Calculated properties

hybrid DFT (HSE06) run on ThCl4 (I41/a, #88), (110) face, 9.1 Å film finished: ionization energy = 9.24 eV
TASK run on ordered Mg0.5Cd0.5S (Cm, #8), (010) face, 4.1 Å film finished: ionization energy = 6.69 eV
DFT (r2SCAN) run on Hf3S3Se2Te, sheet finished: ionization energy = 5.76 eV
DFT (r2SCAN) run on KAuCdS2 (P2/c, #13), (010) face, 16.0 Å film finished: ionization energy = 5.10 eV
DFT (PBEsol) run on ordered In0.2Ga0.8P0.8As0.2 (Cm, #8), (010) face, 3.9 Å film finished: ionization energy = 5.47 eV
DFT (LDA) run on In2Ga4Te3S3, ultrathin sheet (remark: doubtful) finished: ionization energy = 5.78 eV
DFT (PBEsol) run on AgZnVO4 (I-4), (100) surface, 12.6 Å film finished: ionization energy = 6.90 eV
BLYP run on SrTcO3 (C2/m, #12), (100) face, 6.1 Å film finished: ionization energy = 3.00 eV
rev-vdW-DF2 run on SnPtSe4 (C2/m, #12), ultrathin sheet, 3 layers finished: ionization energy = 5.52 eV
SOGGA run on TiPtSe4 (C2/m), sheet, 1 layer finished: ionization energy = 5.23 eV
DFT (r2SCAN) run on K2HgCl4 (C2/m, #12), (001) face, 20.6 Å film finished: ionization energy = 6.05 eV
r2SCAN+rVV10 run on SrCoRuGe2 (I-4m2, #119), (100) face, 8.2 Å film finished: ionization energy = 4.19 eV
r2SCAN+D3(BJ)-ATM run on Sr2PdO4 (Pbam, #55), (010) face, 9.8 Å film finished: ionization energy = 3.98 eV
HSE06+D3 run on ordered MoS0.5SeTe0.5 (Cm, #8), ultrathin sheet, 3 layers (remark: doubtful) finished: ionization energy = 4.75 eV
DFT (r2SCAN) run on In2ZrF6 (C2/m, #12), (010) face, 7.7 Å film finished: ionization energy = 6.69 eV
DFT (PBEsol) run on TiRhAs, (110)-oriented slab, about 8 Å thick (on the ordered crystal's own axes), with P for the outermost As finished: ionization energy = 4.03 eV
DFT (PBEsol) run on ordered PbS0.2Se0.4Te0.4 (Immm, #71), (001) face, 11.0 Å film finished: ionization energy = 4.20 eV
HSEsol run on AcZnAsO (P4/nmm, #129), (100) face, 6.2 Å film finished: ionization energy = 3.80 eV
PBEsol+D3 run on ordered ZnS0.8Te0.2 (I-4, #82), (100) face, 17.4 Å film finished: ionization energy = 5.35 eV
hybrid DFT (HSE06) run on RbNaMgO2, (001)-oriented slab, about 9 Å thick (on the ordered crystal's own axes), with Tl for the outermost Rb finished: ionization energy = 4.76 eV
TASK run on Mg2CdTe3 (Cc, #9), (010) face, 20.5 Å film finished: ionization energy = 6.11 eV
r2SCAN+D3(BJ)-ATM run on RbTlS (P3m1, #156), (11-20) face, 10.7 Å film finished: ionization energy = 3.94 eV
r2SCAN+rVV10 run on MgGe2I6 (C2/m), sheet, 2 layers finished: ionization energy = 5.95 eV
r2SCAN+rVV10 run on Rb2NiCl5 (I4mm), (100) surface, 17.6 Å film finished: ionization energy = 6.82 eV
DFT (LDA) run on ordered SnPtS0.5Se3.5 (Cm, #8), ultrathin sheet, 1 layer (remark: doubtful) finished: ionization energy = 5.75 eV
DFT (r2SCAN) run on ordered In0.5Ga0.5P0.75As0.25, (11-20)-oriented slab, about 10 Å thick (on the ordered crystal's own axes), with N for the outermost As finished: ionization energy = 5.30 eV
HSEsol run on In2S3 (Cmc21), sheet, 2 layers finished: ionization energy = 7.31 eV
DFT (PBEsol) run on Ag2GeS2Se (Cmc21, #36), (110) face, 12.0 Å film finished: ionization energy = 5.54 eV
MVS run on Pb3Sn2Se5 (R-3m), (11-20) surface, 6.4 Å film finished: ionization energy = 4.12 eV
TASK run on Ba4PbAt4, (001) film, about 11 Å thick (on the ordered crystal's own axes), with Cl for the outermost At finished: ionization energy = 1.85 eV
DFT (r2SCAN) run on Sr2RuH6 (Fm-3m), (111) surface, 13.0 Å film finished: ionization energy = 3.39 eV
DFT (r2SCAN) run on Ca2MnI6, Te substituting for I in a sheet, 1 in 24 finished: ionization energy = 6.15 eV